Simulation summary

| compound | symmetry | case | functional | remark | result |
|---|---|---|---|---|---|
| SiO2 on Si0.75Ge0.25(001) strained to Si | - | Si dangling bond (backed by two Si and one Ge, a centre of the Pb family) near the interface, 0.9 Å into the Si0.75Ge0.25 from interface 1, total charge 0, reaction: Si-H + H2S → Si-SH + H2 | r2SCAN+rVV10 | one path at one site in one model; not checked against measurements | energy of the transition state with respect to a lone neutral passivated site and a free H₂S molecule 1.57 eV |
| clean silver (111) surface | - | ordered monolayer of the sulfonic acid C8H18O3S (R-SO3H → RSO3* + ½ H2, R = octyl), areal density 4.63 nm⁻², 1-molecule supercell | r2SCAN+rVV10 on rev-vdW-DF2 geometries | not checked against measurements | per-molecule reaction energy ΔEr (from the uncoated surface and gaseous reactant, ΔEr < 0 favorable) -1.74 eV; surface work function prior to functionalisation 4.53 eV |
| reaction Ru(C2H5)Cp(CO)2* → Ru(CH3CH)Cp(CO)2* + H* on NH-precovered Ru(101̄5) (8.9 nm⁻²) | - | simulation cell of 1.69 nm² in the surface plane | harmonic transition-state theory on RPBE//rev-vdW-DF2 | may be too fast, as any rise to the separated fragments isn't counted; the reactant is unbound in this method, so this means little | base-10 logarithm of the forward reaction rate constant in s⁻¹ at 200 °C 10.3; base-10 logarithm of the forward reaction rate constant in s⁻¹ at 300 °C 10.8; base-10 logarithm of the forward reaction rate constant in s⁻¹ at 400 °C 11.1 |
| borophosphosilicate glass with three B and two P to 14 Si (modelled as Si28B6P4O75) | - | reaction Si-O + H2S → Si-SH + H-O of one molecule with one Si-O bond, at one 1.62 Å bond picked as typical, with the attacked Si bonded to 4 O, and the leaving O to 2 Si at an angle of 136° to the bond, in the product | r2SCAN+rVV10 | the glass is a bond-switching model | distance of the departing oxygen atom from the attacked silicon atom 2.95 Å; r(Si_attacked–S_molecule) 2.07 Å; interatomic distance between the reacting molecule's S and the migrating H 3.49 Å; distance between the leaving-group oxygen and the transferring hydrogen 0.97 Å |
| the reaction Pt(CH3)2(CO)2* → Pt(CH2)(CH3)(CO)2* + H* on Si-terminated PtSi(011) (axes b < a < c) precovered with 17.7 Pt per nm² | - | 1.58 nm² cell | rev-vdW-DF2 | this method missed its lab check on clean surfaces' barriers; an adsorbed state may be short-lived; it may split as it lands; the surface itself rearranges; only an estimate, as no saddle converged | activation energy (Ea) relative to the adsorbed reactant state 0.52 eV |
| adsorbed Ti(CH₃)Cl₂ on N/Ti-terminated TiN(100) | - | - | rev-vdW-DF2 | - | q_Bader(ads) -0.26 e; ΔΦ upon adsorption (1 adsorbate per 1.07 nm²) 0.47 eV; highest harmonic vibrational frequency of the adsorbate 2977 cm^-1 |
| amorphous In-Ga mixed oxide with a molar In-to-Ga ratio of 2:1 | - | Ga atom (bonded to 5 O at 1.86 to 2.06 Å), melt-quench model no. 5, without defects | HSE06 on r2SCAN geometries | such values missed their lab check; a learned potential made the glass | ⁷¹Ga quadrupole coupling constant (C_Q) 13.2 MHz |
| interstitial C near the interface of amorphous SiO2 on amorphous InGaZnO4 | - | 1.4 Å into the amorphous InGaZnO4 from interface 2, bonded to 1 Ga + 2 O at charge +2, bonded to 2 O + 1 Zn at charge 0, Fermi level at the VBM of amorphous InGaZnO4, against graphite | HISS | one site in one model; not converged with the cell's size; not checked against measurements | formation energy, charge state +2 -3.66 eV |
| α-Al2O3 | R-3c | C on Al's site next to Zn on Al's site, charge +3, spin 3/2, about C3 symmetry, nucleus: C with 3 O at 1.29 Å, part of the defect, 2.86 Å from the atom with the most spin | r2SCAN on HSE06 geometries | a state with opposed spins is lower; the ground state is unsure; in a test radical the isotropic part was over 25% off the all-electron value | A_iso(¹³C) 0.16 MHz; anisotropic ¹³C HFC A_aniso (A∥ = A_iso + 2A_aniso) 0.26 MHz |
| 2H-MoTe2 (P63/mmc) with V on 12.5% of the Mo sites (1.6×10²¹ cm⁻³) | - | bulk layered crystal, periodic array of neutral dopants, at the undoped r2SCAN+rVV10 lattice, no spin-orbit coupling | HSE06 on r2SCAN+rVV10 geometries | not checked against measurements | calculated energy gap of the pure host crystal 1.181 eV; calculated eigenvalue gap between occupied and empty bands of the doped system on the k-mesh used 0.321 eV |
| F-43m phase of AlP with Cd-for-Al substitution at 6.25% of the Al positions (doping level 1.5×10²¹ cm⁻³) | - | periodic dopants in charge state q = 0, undoped lattice parameters from r2SCAN, w/o SOC | TASK on r2SCAN geometries | not checked against measurements | valence band edge shift due to doping (lowest split component) -0.511 eV; spectral weight of the lowest sublevel of the split valence band edge 19 %; energy shift upon doping of the second-lowest component of the split valence band maximum 0.240 eV; VBM spectral weight (second split component from the bottom) 77 % |
| alpha-cristobalite SiO₂ (101) surface carrying 4.9 × 10¹⁴ single silanols/cm² | - | band of the rock of CH2 bonded to C and N (mixed with the rock of CH3 bonded to C; the 2nd highest in wavenumber of 3 such; one mode per cell) at the reacting site after the step O-H* + Hf(NEt2)4 → O-Hf(NEt2)3* + HNEt2, lateral cell size 1.6 nm² | r2SCAN+rVV10 | such values missed their lab check in r2SCAN+rVV10; the product may have lower forms | harmonic frequency 1148 cm^-1 |
| HfN | Fm3̄m | free-standing (100) nanofilm (thickness 2.93 nm), 13-atomic-layer-thick film | r2SCAN | - | DOS at EF 0.289 states/(eV atom) |
| CdS | F4̄3m | tensile loading in the [110] direction, uniaxial stress state | RPBE | - | Cauchy stress at 15% tensile strain 5.42 GPa; Cauchy stress at 17.5% tensile strain 5.86 GPa; Cauchy stress at 20% tensile strain 6.18 GPa; Cauchy stress at 22.5% tensile strain 6.38 GPa; Cauchy stress at 25% tensile strain 6.49 GPa; Cauchy stress at 26.4% tensile strain 6.47 GPa |
| freestanding ZrO₂ membrane with (001) faces and 6 cation layers, derived from the monoclinic P21/c polymorph | - | after adsorption of 3 H₂O per 27 Å² on each of the two surfaces | r2SCAN+rVV10 | not checked against measurements | mean d(M–H₂O) for surface H₂O bonded to 1 cation 2.44 Å; ⟨q_Bader⟩ of μ_1-H₂O at the surface -0.03 e |
| gas-phase conversion of WOCl₃I to WOCl₂I₂ via protonolysis by HI with release of HCl | - | - | transition-state theory with Eckart tunneling on r2SCAN-D4//ωB97X-D3(BJ) | the same calculation in ωB97M-V missed its lab check on rates | log₁₀ of the second-order rate constant (cm³ molecule⁻¹ s⁻¹) in the infinite-pressure limit at 100 °C -20.4; log₁₀ of the second-order rate constant (cm³ molecule⁻¹ s⁻¹) in the infinite-pressure limit at 200 °C -19.0; log₁₀ of the second-order rate constant (cm³ molecule⁻¹ s⁻¹) in the infinite-pressure limit at 300 °C -18.1; log₁₀ of the second-order rate constant (cm³ molecule⁻¹ s⁻¹) in the infinite-pressure limit at 400 °C -17.4 |